| compound | system | method | remark | enthalpy at 298 K with respect to the infinitely separated reactants [kJ/mol] |
|---|---|---|---|---|
| intermediate in the gas-phase ligand-exchange reaction NbBr5 + AlH3 → NbHBr4 + AlH2Br | singlet, with both the reactant and the product bonds | PBE0-D3(BJ)//ωB97X-D3(BJ) | not checked against measurements | -136.2 |
| the reactant complex of the gas-phase reaction HN(CH3)2 + SiF(OSiH3)3 → HF + Si(OSiH3)3(N(CH3)2) | singlet; second reactant: a molecular model of a fluoride; surface modeled: silica | PBE0-D3(BJ)//ωB97X-D3(BJ) | not checked against measurements | -32.2 |
| the product complex of the gas-phase ligand exchange NiCl2 + AlH3 → NiHCl + AlH2Cl | triplet | r²SCAN-D4//ωB97X-D3(BJ) | not checked against measurements | -191.3 |
| gas-phase TiCl4 + Zn(C2H5)2 ligand-exchange product complex before dissociation into Ti(C2H5)Cl3 and Zn(C2H5)Cl | 2S+1 = 1 | r²SCAN-D4//ωB97X-D3(BJ) | not checked against measurements | -54.0 |
| reactant complex (RC) for the ligand-exchange reaction MoO2F2 + AlH(CH3)2 → MoH(O)2F + Al(CH3)2F in the gas phase | 2S+1 = 1 | PW6B95-D3(BJ)//ωB97X-D3(BJ) | not checked against measurements | -136.6 |
| reactant complex of the gas-phase reaction Ru(chd)(CO)2 + HOSiH2OSiH2OH → RuH(OSiH2OSiH2OH)(chd)(CO)2 | singlet; second reactant: a molecular model of a pair of neighbouring silanols; surface modeled: silica; chd: 1,3-cyclohexadiene | PBE0-D3(BJ)//ωB97X-D3(BJ) | not checked against measurements | -125.9 |
| reactant complex of the gas-phase protolysis Rh(CH2CHCHCH2)Cp + HCOOH → Rh(CH2CHCHCH2)(HCOO) + CpH | 2S+1 = 1 | ωB97M-V//ωB97X-D3(BJ) | not checked against measurements | -34.8 |
| gas-phase adduct of Ru(CO)3 with N2H4 preceding oxidative addition to form Ru(NH2)2(CO)3 | 2S+1 = 1 | r²SCAN-D4//ωB97X-D3(BJ) | not checked against measurements | -154.9 |
| reactant complex (RC) for the ligand-exchange reaction SiCl(CH3)3 + AlH3 → SiHCl(CH3)2 + AlH2(CH3) in the gas phase | 2S+1 = 1 | PW6B95-D3(BJ)//ωB97X-D3(BJ) | not checked against measurements | -49.1 |
| product complex of the gas-phase ligand exchange Pt(acac)2 + AlH3 → PtH(acac) + AlH2(acac) | singlet; acac: acetylacetonate | r²SCAN-D4//ωB97X-D3(BJ) | not checked against measurements | -203.6 |
| the product complex of the gas-phase ligand exchange SiH(N(CH3)2)3 + AlH3 → SiH2(N(CH3)2)2 + AlH2(N(CH3)2) | singlet | r²SCAN-D4//ωB97X-D3(BJ) | not checked against measurements | -127.3 |
| gas-phase WO2Cl2 + AlI3 ligand-exchange product complex before dissociation into WO2ClI and AlClI2 | 2S+1 = 1 | r²SCAN-D4//ωB97X-D3(BJ) | not checked against measurements | -112.4 |
| reactant-side complex (gas-phase protolysis, ScBr3 + HI → ScBr2I + HBr) | 2S+1 = 1 | PBE0-D3(BJ)//ωB97X-D3(BJ) | not checked against measurements | -59.1 |
| reactant-side complex (gas-phase protolysis, SiCl4 + N2H4 → SiCl3NHNH2 + HCl) | 2S+1 = 1 | ωB97M-V//ωB97X-D3(BJ) | not checked against measurements | -25.4 |
| an intermediate of the gas-phase oxidative addition RhH(CO)3 + H2 → RhH3(CO)3 | singlet, with both the old and the new bonds | PW6B95-D3(BJ)//ωB97X-D3(BJ) | not checked against measurements | 9.6 |
| the product complex of the gas-phase ligand exchange SiH2Cl2 + Al(CH3)3 → SiHCl2CH3 + AlH(CH3)2 | singlet | PW6B95-D3(BJ)//ωB97X-D3(BJ) | not checked against measurements | -49.7 |
| the reactant complex of the gas-phase reaction CH3C(O)OH + cyclo[OSiH2OSiH2OSiH2OSiH2] → CH3C(O)OSiH2OSiH2OSiH2OSiH2OH | singlet; second reactant: a molecular model of a siloxane ring of four Si; surface modeled: silica | PBE0-D3(BJ)//ωB97X-D3(BJ) | not checked against measurements | -32.5 |
| gas-phase HfI4 + Al(CH3)3 ligand-exchange product complex before dissociation into Hf(CH3)I3 and Al(CH3)2I | 2S+1 = 1 | r²SCAN-D4//ωB97X-D3(BJ) | not checked against measurements | -48.0 |
| product complex of the gas-phase reaction Al(CH3CH(CH3)O)(CH3)2 + HOSiH2OSiH2OH → Al(OSiH2OSiH2OH)(CH3)2 + CH3CH(CH3)OH | singlet; second reactant: a molecular model of a pair of neighbouring silanols; surface modeled: silica | ωB97M-V//ωB97X-D3(BJ) | not checked against measurements | -159.4 |
| the reactant complex of the gas-phase protolysis MoOF4 + CH3OH → MoO(CH3O)F3 + HF | singlet | ωB97M-V//ωB97X-D3(BJ) | not checked against measurements | -76.9 |
| product adduct of the vapor-phase abstraction step NbI5 + CH3 → NbI4 + CH3I | doublet state | PW6B95-D3(BJ)//ωB97X-D3(BJ) | not checked against measurements | -135.3 |
| pre-reactive complex in the gas-phase reaction of Si(OCH3)3(CH2CH2CH3) with SiH3NHSiH3 to form Si(OCH3)2(N(SiH3)2)(CH2CH2CH3) and CH3OH | singlet; second reactant: a molecular model of an imide bridge; surface modeled: silicon nitride | PW6B95-D3(BJ)//ωB97X-D3(BJ) | not checked against measurements | -30.0 |
| product-side complex on the gas-phase silylation pathway from NbF5 + SiHCl3 to Nb(SiCl3)F4 + HF | 2S+1 = 1 | PBE0-D3(BJ)//ωB97X-D3(BJ) | not checked against measurements | 112.8 |
| gas-phase adduct of Ru(C6H6) with NH3 preceding oxidative addition to form RuH(C6H6)(NH2) | triplet state | PBE0-D3(BJ)//ωB97X-D3(BJ) (ωB97X-V for some structures) | not checked against measurements | -95.1 |
| intermediate in the gas-phase ligand-exchange reaction Ti(CH3)Cl3 + Al(CH3)3 → Ti(CH3)2Cl2 + Al(CH3)2Cl | singlet, with both the reactant and the product bonds | ωB97M-V//ωB97X-D3(BJ) | not checked against measurements | -26.5 |
| the reactant complex of the gas-phase abstraction Ru(cymene)(chd) + H → Ru(cyclo[C(CH(CH2)(CH3))CHCHC(CH3)CHCH])(chd) + H2 | doublet; chd: 1,3-cyclohexadiene, cymene: p-cymene | PBE0-D3(BJ)//ωB97X-D3(BJ) | not checked against measurements | -76.8 |
| product complex of the gas-phase ligand exchange Ru(Me-amd)2(CO)2 + SiH2Cl2 → Ru(Me-amd)Cl(CO)2 + SiH2ClN(C(CH3)(NCH3))(CH3) | singlet; Me-amd: N,N'-dimethylacetamidinate | ωB97M-V//ωB97X-D3(BJ) | not checked against measurements | -60.5 |
| reactant complex of the gas-phase reaction Ru(cymene) + Si(OH)4 → RuH(OSi(OH)3)(cymene) | triplet; second reactant: a molecular model of a silanol, in a model with no Si-H; surface modeled: silica; cymene: p-cymene | r²SCAN-D4//ωB97X-D3(BJ) (ωB97X-V for some structures) | not checked against measurements | -86.3 |
| the reactant complex of the gas-phase reaction Ru(C2H5)Cp(CO) + C6H5OH → RuH(OC6H5)(C2H5)Cp(CO) | singlet; second reactant: a molecular model of a phenolic hydroxyl; surface modeled: an oxidised carbon mask, or a resist | r²SCAN-D4//ωB97X-D3(BJ) | not checked against measurements | -33.5 |
| MoO2Cl2···NH3 reactant complex on the gas-phase addition pathway to Mo(NH2O)(OH)Cl2 | 2S+1 = 1 | ωB97M-V//ωB97X-D3(BJ) | not checked against measurements | -68.1 |
| product complex of the gas-phase reaction CoCp2 + Si(OH)4 → Co(OSi(OH)3)Cp + CpH | doublet; second reactant: a molecular model of a silanol, in a model with no Si-H; surface modeled: silica | ωB97M-V//ωB97X-D3(BJ) | not checked against measurements | 25.1 |
| intermediate of the gas-phase oxidative addition NbCp(CO)3 + H2 → NbH2Cp(CO)3 | singlet, with both the reactant and the product bonds | PW6B95-D3(BJ)//ωB97X-D3(BJ) | not checked against measurements | -74.9 |